DFT results

optB88-vdW predicts that the Pt3Ir(110) surface (P4/mmm, no. 123) (film thickness 7.9 Å) has a DOS near EF (about ±0.2 eV) of 1.603 states/eV per atom.
PBEsol gives Hg substituting for Ag (next to 9 Ag, 1 Bi, 3 Sb and 1 Sr) in SrAg4SbBi (R3m) (1 in 16) an energy of substitution of 0.47 eV.
PBE gives the RuTaO4(100) surface (Cmmm, no. 65) (film thickness 6.4 Å) a vacuum work function of 4.88 eV.
MACE-MPA-0+D3(BJ) (machine-learned potential) predicts that the v_Os⁰ defect in MoSi2-type Al2Os (-1.6% biaxial (001) strain, 27-atom supercell, Os-rich conditions) has a formation enthalpy of 2.87 eV.